At the r2SCAN meta-GGA level, B1 AgCl shows a mean Bader atomic volume of silver of 19.2 Å^3 and a mean Bader atomic volume of chlorine of 23.5 Å^3.
At the r2SCAN meta-GGA level, intermetallic Ta₂FeAl₃ (#194) shows a mean Bader atomic volume of tantalum of 17.8 Å^3, a mean Bader atomic volume of iron of 21.4 Å^3 and a mean Bader atomic volume of aluminum of 9.9 Å^3.
According to r2SCAN meta-GGA, intermetallic Sc₆Ga₂Sn (#71) has a mean Bader atomic volume of scandium of 16.2 Å^3, a mean Bader atomic volume of gallium of 29.9 Å^3 and a mean Bader atomic volume of tin of 42.4 Å^3.
According to r2SCAN meta-GGA, intermetallic NbWNi₆ (#25) has a mean Bader atomic volume of niobium of 12.2 Å^3, a mean Bader atomic volume of tungsten of 13.7 Å^3 and a mean Bader atomic volume of nickel of 11.4 Å^3.
At the r2SCAN meta-GGA level, intermetallic Sc₂PdZn₁₆ (#160) shows a mean Bader atomic volume of scandium of 12.8 Å^3, a mean Bader atomic volume of palladium of 18.8 Å^3 and a mean Bader atomic volume of zinc of 14.9 Å^3.
According to r2SCAN+rVV10, the cesium uranium sulfide Cs₂U₃S₈ (#12) has a mean Bader atomic volume of cesium of 39.2 Å^3, a mean Bader atomic volume of uranium of 19.1 Å^3 and a mean Bader atomic volume of sulfur of 34.3 Å^3.
According to r2SCAN+rVV10, the barium gold tin arsenide BaAuSn₂As (#63) has a mean Bader atomic volume of barium of 28.0 Å^3, a mean Bader atomic volume of gold of 29.7 Å^3, a mean Bader atomic volume of tin of 25.5 Å^3 and a mean Bader atomic volume of arsenic of 33.1 Å^3.
According to r2SCAN meta-GGA, the palladium sulfide PdS (#131) has a mean Bader atomic volume of palladium of 18.7 Å^3 and a mean Bader atomic volume of sulfur of 19.0 Å^3.